Formula, Symmetry, Functional, Result
HfTi3Ge2C6, P3m1, GLLB-SC, calculated smallest direct gap 1.899 eV
W5Mo4, C2/m, EAM (force field), lowest optical phonon at the zone centre (negative if imaginary) 91.44 cm⁻¹